## Bi11La13O24Se12 (space group Amm2), (201)-oriented surface
r2SCAN results
surface energy per unit area: 0.75 J/m^2